First-principles data

compound	space group	system	method	remark	electron band mass [m_0]
NaLiH2S2	Pm	-	DFT-r2SCAN	-	0.52
C2H3N	P2_1/c	-	HSE06+D3(BJ)	-	2.01
Ta2Se5	Pmmn	-1% biaxial strain parallel to (001)	r²SCAN+D3(BJ)	-	0.49
ZnSiO3 ilmenite	-	uniaxial strain ε = +3.6% along [0001]	SOGGA	-	0.33
MgIn2ZrN4	Pmm2	-	DFT-PBEsol	-	0.11
Mo3WO12	Cm	+1% biaxial strain parallel to (001)	DFT (LDA)	doubtful	0.99
Rb2AuBr7	I4/mmm	-	DFT-PBEsol	-	0.25
3R-WS2	R3m	under +3% shear between [1-100] and [11-20]	DFT-r2SCAN	doubtful	0.57
Mg2SnS4	Cmc2_1	-	DFT-r2SCAN	-	0.48
WMoSSe3	Pm	+1.6% uniaxial strain along [010]	rev-vdW-DF2	doubtful	0.71
Cs3Cl2Br	P-6m2	-0.8% uniaxial strain along [0001]	DFT (LDA)	-	0.53
Sc4In3N7	I4/mmm	ε_biax = +1% in the (001) plane, all other strains zero	DFT-r2SCAN	-	0.36